Calculations on a neutral O vacancy (site 2 of 5) in CrPO5 [Cc] (28-atom cell) with GGA-PBEsol (remark: doubtful) yield a calculated max. energy gap near E<sub>F</sub> of 0.518 eV.